{"compound": "ordered HgS₀.₅Se₀.₅", "space_group": "No. 122", "method": "PBEsol", "shear modulus (Hill average) [GPa]": 15.02, "Young's modulus (Hill average) [GPa]": 41.33, "elastic constant C11 [GPa]": 66.22, "elastic constant C12 [GPa]": 50.21, "elastic constant C13 [GPa]": 50.33, "elastic constant C33 [GPa]": 66.05}
{"compound": "Sc₆Co₃In₂Ga", "space_group": "No. 65", "method": "PET-OMat-S (machine-learned potential)", "shear modulus (Hill average) [GPa]": 49.93, "Young's modulus (Hill average) [GPa]": 126.0, "highest zone-centre vibration of the computed cell [cm⁻¹]": 266.3, "energy of mixing from Sc2CoIn and Sc2CoGa in the P4/mmm structure [meV/atom]": 9.865, "Poisson's ratio (Hill average)": 0.262, "longitudinal speed of sound in a polycrystal [km/s]": 5.244}
{"compound": "BaZrAs2O8", "space_group": "P-3", "method": "PBEsol", "shear modulus (Hill average) [GPa]": 25.48, "Young's modulus (Hill average) [GPa]": 58.92, "elastic constant C11 [GPa]": 54.11, "elastic constant C12 [GPa]": -3.46, "elastic constant C13 [GPa]": 28.57}
{"compound": "NaMgBN₂", "space_group": "No. 119", "method": "PET-OMAD-S (machine-learned potential)", "shear modulus (Hill average) [GPa]": 16.56, "Young's modulus (Hill average) [GPa]": 45.99, "elastic constant C11 [GPa]": 83.62, "elastic constant C12 [GPa]": 68.95, "elastic constant C13 [GPa]": 50.19, "elastic constant C33 [GPa]": 114.7}
{"compound": "Ta₆WPt", "space_group": "No. 139", "method": "MACE-MPA-0 (machine-learned potential)", "shear modulus (Hill average) [GPa]": 70.98, "Young's modulus (Hill average) [GPa]": 194.8, "elastic constant C11 [GPa]": 360.8, "elastic constant C12 [GPa]": 188.6, "elastic constant C13 [GPa]": 214.1, "elastic constant C33 [GPa]": 327.6}
{"compound": "BaPb₃Te₄", "space_group": "No. 65", "method": "PBEsol", "shear modulus (Hill average) [GPa]": 21.30, "Young's modulus (Hill average) [GPa]": 54.43, "Poisson's ratio (Hill average)": 0.278, "longitudinal speed of sound in a polycrystal [km/s]": 3.057, "transverse speed of sound in a polycrystal [km/s]": 1.696}
{"compound": "MgGa₂Se₄ (magnesium gallium selenide)", "space_group": "No. 121", "method": "PET-OMat-S (machine-learned potential)", "shear modulus (Hill average) [GPa]": 19.38, "Young's modulus (Hill average) [GPa]": 49.05, "elastic constant C11 [GPa]": 56.29, "elastic constant C12 [GPa]": 37.17, "elastic constant C13 [GPa]": 21.47, "elastic constant C33 [GPa]": 47.24}
{"compound": "In4BPSb4", "space_group": "R3m", "method": "r2SCAN", "shear modulus (Hill average) [GPa]": 24.74, "Young's modulus (Hill average) [GPa]": 63.98, "elastic constant C11 [GPa]": 80.79, "elastic constant C12 [GPa]": 35.42, "elastic constant C13 [GPa]": 30.50, "elastic constant C33 [GPa]": 112.4}